Simulation summary

Within rev-vdW-DF2, the reaction Ru(PhEt)(chd)* → Ru(cyclo[C(CH2CH2)CHCHCHCHCH])(chd)* + H* on Ru(10-15) (PhEt: ethylbenzene, chd: 1,3-cyclohexadiene) (remark: this method puts whole depositions too far uphill; a bond is so stretched that an adsorbate may be little more than its pieces) is found to have a reaction energy (each species adsorbed separately) of 0.10 eV.